compound	space group	functional	ν (Hill average)	polycrystalline P-wave velocity [km/s]	shear sound speed (polycrystalline) [km/s]	θ_D from elastic constants [K]
V3PtN	Pm-3m	PBEsol	0.282	6.696	3.687	538.1
Ta3Ni	Pm-3n	EAM (force field)	0.371	3.554	1.608	211.8
TaMoAs2	Imm2	PBEsol	0.276	5.569	3.098	404.1
Sr2CuSi	Amm2	PBEsol	0.276	3.981	2.215	244.4